Computed values

| compound | symmetry | theory | calculated band gap [eV] |
|---|---|---|---|
| AlMnCu2O4 | P-3m1, No. 164 | r2SCAN meta-GGA | 0.00 |